DFT results

[r2SCAN+rVV10] amorphous Ag–Sb–Se (5 at.% Ag, 6 at.% Sb and 89 at.% Se) (remark: a learned potential made the glass): density = 4.689 g/cm³, Young's modulus = 15.8 GPa, mean coordination = 2.32, mean bond length = 2.467 Å, formation energy = 0.0576 eV/atom
[r2SCAN+rVV10] amorphous LaNbOx (La:Nb = 58:42) (remark: a learned potential made the glass): density = 5.676 g/cm³, Young's modulus = 72.6 GPa, mean coordination of the cations = 6.65, mean bond length = 2.317 Å, formation energy = -3.42 eV/atom
[r2SCAN+rVV10] amorphous Sb–Te–Se (11 at.% Sb, 55 at.% Te and 34 at.% Se) (remark: a learned potential made the glass): density = 5.441 g/cm³, Young's modulus = 19.9 GPa, mean coordination = 2.37, mean bond length = 2.719 Å, formation energy = 0.0427 eV/atom
[r2SCAN+rVV10] amorphous Sn56Zn31Mg13 oxide (remark: a learned potential made the glass): density = 6.084 g/cm³, Young's modulus = 125 GPa, mean coordination of the cations = 5.31, mean bond length = 2.051 Å, formation energy = -1.83 eV/atom
[r²SCAN] amorphous Co–Ni–Si–P (62 at.% Co, 8 at.% Ni, 9 at.% Si and 21 at.% P) (remark: a learned potential made the glass): density = 7.649 g/cm³, mean coordination = 11.6, mean bond length = 2.462 Å, formation energy = -0.219 eV/atom
[r2SCAN+rVV10] amorphous In60Mg28Zn7Ge5 oxide (remark: a learned potential made the glass): density = 5.878 g/cm³, Young's modulus = 118 GPa, mean coordination of the cations = 5.23, mean bond length = 2.101 Å, formation energy = -2.03 eV/atom
[r2SCAN+rVV10] amorphous Zn-In-Sn-O (cation ratio Zn:In:Sn = 62:27:11) (remark: a learned potential made the glass): density = 6.262 g/cm³, Young's modulus = 101 GPa, mean coordination of the cations = 4.81, mean bond length = 2.051 Å, formation energy = -1.65 eV/atom
[r2SCAN+rVV10] amorphous Si77Al18Y5 oxynitride with 46% N (remark: a learned potential made the glass): density = 2.935 g/cm³, Young's modulus = 159 GPa, mean coordination of the cations = 4.16, mean bond length = 1.766 Å, formation energy = -2.10 eV/atom
[r2SCAN+rVV10] amorphous As26Ga24Te50 (remark: a learned potential made the glass): density = 5.247 g/cm³, Young's modulus = 26.5 GPa, mean coordination = 2.99, mean bond length = 2.619 Å, formation energy = -0.117 eV/atom
[r2SCAN+rVV10] amorphous Si-Al-O-N (cation ratio Si:Al = 88:12, N/(N+O) = 0.53) (remark: a learned potential made the glass): density = 2.822 g/cm³, Young's modulus = 173 GPa, mean coordination of the cations = 4.02, mean bond length = 1.712 Å, formation energy = -1.88 eV/atom
[r2SCAN+rVV10] amorphous tantalum lanthanum aluminum oxide (La/(Ta+La+Al) = 0.12, Al/(Ta+La+Al) = 0.11) (remark: a learned potential made the glass): density = 7.105 g/cm³, Young's modulus = 89.2 GPa, mean coordination of the cations = 5.70, mean bond length = 2.029 Å, formation energy = -3.13 eV/atom
[r2SCAN+rVV10] amorphous InGeGaOx (In:Ge:Ga = 65:30:5) (remark: a learned potential made the glass): density = 6.088 g/cm³, Young's modulus = 96.6 GPa, mean coordination of the cations = 5.26, mean bond length = 2.051 Å, formation energy = -1.79 eV/atom
[r²SCAN] amorphous W–Ti–Si (70 at.% W, 11 at.% Ti and 19 at.% Si) (remark: a learned potential made the glass): density = 14.77 g/cm³, mean coordination = 12.5, mean bond length = 2.830 Å, formation energy = 0.122 eV/atom
[r2SCAN+rVV10] amorphous Al50B50 oxide (remark: a learned potential made the glass): density = 2.547 g/cm³, Young's modulus = 86.6 GPa, mean coordination of the cations = 3.85, mean bond length = 1.638 Å, formation energy = -2.86 eV/atom
[r2SCAN+rVV10] amorphous SiAlZrOx (Si:Al:Zr = 58:31:11) (remark: a learned potential made the glass): density = 2.805 g/cm³, Young's modulus = 84.8 GPa, mean coordination of the cations = 4.27, mean bond length = 1.742 Å, formation energy = -3.06 eV/atom
[r2SCAN+rVV10] amorphous In63Ga37 oxide (remark: a learned potential made the glass): density = 6.357 g/cm³, Young's modulus = 108 GPa, mean coordination of the cations = 5.24, mean bond length = 2.072 Å, formation energy = -1.86 eV/atom
[r2SCAN+rVV10] amorphous La58Al42 oxide (remark: a learned potential made the glass): density = 5.144 g/cm³, Young's modulus = 84.8 GPa, mean coordination of the cations = 5.65, mean bond length = 2.264 Å, formation energy = -3.52 eV/atom
[r2SCAN+rVV10] amorphous Sn-Zn-In-O (cation ratio Sn:Zn:In = 38:34:28) (remark: a learned potential made the glass): density = 6.456 g/cm³, Young's modulus = 110 GPa, mean coordination of the cations = 5.31, mean bond length = 2.075 Å, formation energy = -1.72 eV/atom
[r2SCAN+rVV10] amorphous Ge–Te–S (30 at.% Ge, 15 at.% Te and 55 at.% S) (remark: a learned potential made the glass): density = 3.306 g/cm³, Young's modulus = 16.3 GPa, mean coordination = 2.60, mean bond length = 2.306 Å, formation energy = -0.223 eV/atom
[r2SCAN+rVV10] amorphous La32Zr29Mg21Hf18 oxide (remark: a learned potential made the glass): density = 6.141 g/cm³, Young's modulus = 115 GPa, mean coordination of the cations = 6.21, mean bond length = 2.243 Å, formation energy = -3.58 eV/atom
[r2SCAN+rVV10] amorphous BSiYOx (B:Si:Y = 58:24:18) (remark: a learned potential made the glass): density = 2.855 g/cm³, Young's modulus = 69.5 GPa, mean coordination of the cations = 4.02, mean bond length = 1.735 Å, formation energy = -2.89 eV/atom
[r²SCAN] amorphous Ti–Ta–Si (57 at.% Ti, 28 at.% Ta and 15 at.% Si) (remark: a learned potential made the glass): density = 8.039 g/cm³, mean coordination = 12.2, mean bond length = 2.893 Å, formation energy = -0.130 eV/atom
[r2SCAN+rVV10] amorphous BAlSiOx (B:Al:Si = 53:31:16) (remark: a learned potential made the glass): density = 2.276 g/cm³, Young's modulus = 55.8 GPa, mean coordination of the cations = 3.57, mean bond length = 1.568 Å, formation energy = -2.78 eV/atom
[r2SCAN+rVV10] amorphous TiNbTaTeOx (Ti:Nb:Ta:Te = 32:26:11:31) (remark: a learned potential made the glass): density = 5.042 g/cm³, Young's modulus = 71.4 GPa, mean coordination of the cations = 5.09, mean bond length = 1.952 Å, formation energy = -2.49 eV/atom
[r2SCAN+rVV10] amorphous AlHfLaOx (Al:Hf:La = 38:36:26) (remark: a learned potential made the glass): density = 6.449 g/cm³, Young's modulus = 117 GPa, mean coordination of the cations = 5.84, mean bond length = 2.152 Å, formation energy = -3.57 eV/atom
[r2SCAN+rVV10] amorphous Ge–Te–Se (35 at.% Ge, 29 at.% Te and 36 at.% Se) (remark: a learned potential made the glass): density = 4.840 g/cm³, Young's modulus = 20.0 GPa, mean coordination = 2.71, mean bond length = 2.509 Å, formation energy = -0.0835 eV/atom
[r2SCAN+rVV10] amorphous ZrAlHfSiOx (Zr:Al:Hf:Si = 42:23:18:17) (remark: a learned potential made the glass): density = 5.312 g/cm³, Young's modulus = 133 GPa, mean coordination of the cations = 5.66, mean bond length = 2.009 Å, formation energy = -3.45 eV/atom
[r2SCAN+rVV10] amorphous hafnium silicon oxide (Hf₀.₇₈Si₀.₂₂O₂) (remark: a learned potential made the glass): density = 7.709 g/cm³, Young's modulus = 121 GPa, mean coordination of the cations = 5.83, mean bond length = 2.034 Å, formation energy = -3.54 eV/atom
[r2SCAN+rVV10] amorphous Ge–Sb–Te–Se (7 at.% Ge, 54 at.% Sb, 25 at.% Te and 14 at.% Se) (remark: a learned potential made the glass): density = 5.830 g/cm³, Young's modulus = 24.5 GPa, mean coordination = 2.82, mean bond length = 2.813 Å, formation energy = 0.0191 eV/atom
[r2SCAN+rVV10] amorphous Hf71Sc29 oxide (remark: a learned potential made the glass): density = 8.199 g/cm³, Young's modulus = 151 GPa, mean coordination of the cations = 6.41, mean bond length = 2.118 Å, formation energy = -3.76 eV/atom
[r2SCAN+rVV10] amorphous Hf59Ta22Al19 oxide (remark: a learned potential made the glass): density = 8.289 g/cm³, Young's modulus = 151 GPa, mean coordination of the cations = 6.03, mean bond length = 2.041 Å, formation energy = -3.47 eV/atom
[r2SCAN+rVV10] amorphous Ga-Sn-In-O (cation ratio Ga:Sn:In = 46:31:23) (remark: a learned potential made the glass): density = 6.072 g/cm³, Young's modulus = 122 GPa, mean coordination of the cations = 5.22, mean bond length = 2.019 Å, formation energy = -1.87 eV/atom